Simulation summary

Within r2SCAN, indium replacing germanium (In_Ge) (4-fold site) in Sr₂MgAu₄Ge₃ (C222, orthorhombic) (1 in 9) is found to have a substitutional energy of -0.25 eV.